| Crystal | System | Functional | Shortest Si–Al interatomic distance [angstrom] | Bond-stretching force constant k between Si and its nearest Al neighbor [eV/Å²] | Distance between Si and its 2nd closest neighboring Al atom [angstrom] | Si–Al stretching force constant for the 2nd nearest Al atom [eV/Å²] | Interatomic distance r(Si–Al) to the 3rd closest Al atom [angstrom] | Spring constant for stretching between silicon and the 3rd closest aluminum atom [eV/Å²] |
|---|---|---|---|---|---|---|---|---|
| wurtzite AlN | Si-for-N substitution (SiN), defect charge +1, spin magnetic moment 2 μB | DFT-r2SCAN | 2.26 | 10.6 | 2.28 | 9.7 | 2.31 | 8.9 |